NbRh (P4/mmm), (101) surface, 9.1 Å film; DFT (LDA) (remark: doubtful: it includes the strain energy of another functional's geometry); surface energy 2.6 J/m²
TaNb4(001) slab (No. 87), 6.5 Å slab; r²SCAN+D3(BJ)-ATM; surface energy 3.0 J/m²
Fe4Al3(101) slab (No. 139), 8.7 Å slab; MEAM (force field); surface energy 2.0 J/m²
Hf5C4N (Immm), (010) surface, 6.9 Å film; r²SCAN+SOC (remark: doubtful: it includes the strain energy of another functional's geometry); surface energy 1.9 J/m²
BaMgGa3 (I-4m2), (100) surface, 6.8 Å film; DFT-r2SCAN; surface energy 0.9 J/m²
wolframite-type MgMoO4(010) slab, 11.4 Å slab; CHGNet 0.3.0 (machine-learned potential); surface energy 0.3 J/m²
ScPd5Ag2(100) slab (No. 139), 4.0 Å slab; MACE-MPA-0 (machine-learned potential); surface energy 1.3 J/m²
V5Cu(010) slab (No. 65), 12.0 Å slab; BEEF-vdW (remark: doubtful: it includes the strain energy of another functional's geometry); surface energy 2.9 J/m²
In2TiF6 (C2/m), (010) surface, 3.8 Å film; DFT-PBEsol; surface energy 0.1 J/m²
Pt7Sn3(100) slab (No. 12), 15.2 Å slab; DFT-HSE06 (remark: doubtful: it includes the strain energy of another functional's geometry); surface energy 1.1 J/m²
EuNiSi2 (Cmcm), (001) surface, 8.0 Å film; CHGNet 0.3.0 (machine-learned potential) (remark: not the ground state); surface energy 0.8 J/m²
Sr5CaZn4(110) slab (No. 123), 5.4 Å slab; DFT-PBEsol; surface energy 0.5 J/m²
Au2GaTe3(010) slab (No. 9), 6.6 Å slab; DFT-r2SCAN; surface energy 0.3 J/m²
TiPtO4(110) slab (No. 109), 13.8 Å slab; vdW-DF2 (remark: doubtful: it includes the strain energy of another functional's geometry); surface energy 1.4 J/m²
MgIn4Ga4(001) slab (No. 139), 9.4 Å slab; DFT-HSE06 (remark: doubtful: it includes the strain energy of another functional's geometry); surface energy 0.4 J/m²
Ti2TaSb(110) slab (No. 123), 4.9 Å slab; SOGGA (remark: doubtful: it includes the strain energy of another functional's geometry); surface energy 1.8 J/m²
Ti3MoGa2(110) slab (No. 123), 9.0 Å slab; r²SCAN+SOC; surface energy 2.0 J/m²
Ga5P2As2Sb(100) slab (No. 5), 13.4 Å slab; DFT-HSE06 (remark: doubtful: it includes the strain energy of another functional's geometry); surface energy 1.0 J/m²
InAlPSb(010) slab (No. 11), 9.9 Å slab; HSE12+SOC (remark: doubtful: it includes the strain energy of another functional's geometry); surface energy 0.3 J/m²
InAl4AsSb4(11-20) slab (No. 160), 6.5 Å slab; HISS (remark: doubtful: it includes the strain energy of another functional's geometry); surface energy 0.7 J/m²
SrMgGe3 (Cmcm), (001) surface, 4.0 Å film; PET-MAD-S 1.6 (machine-learned potential); surface energy 0.7 J/m²
AuAg(001) slab (No. 51), 5.0 Å slab; SevenNet-l3i5 (machine-learned potential); surface energy 0.7 J/m²
BaCu2Te2(010) slab (No. 62), 6.6 Å slab; DFT (LDA) (remark: doubtful: it includes the strain energy of another functional's geometry); surface energy 0.7 J/m²
TiPd8(001) slab (No. 139), 7.7 Å slab; DFT-PBEsol; surface energy 2.0 J/m²